SiO2(101) (α-cristobalite, 4.9 single silanols/nm²), gain peak (mostly the O-H stretch of hydrogen-bonded OH bonded to Si; the lower in wavenumber of 2 such) in the infrared difference spectrum (after less before, reacting groups only, field normal to the surface, 20 cm-1 line width) of the step Hf-O-H* + InMe3 → Hf-O-InMe2* + CH4 (earlier: HfCl4 binds at O-H and loses Cl as HCl, then H2O replaces the grafted group's Cl with OH, releasing HCl (three times)), 1.6 nm² per periodic cell by r²SCAN+rVV10 (remark: such values missed their lab check in r2SCAN+rVV10; the product may have lower forms) -> harmonic wavenumber 2965 cm⁻¹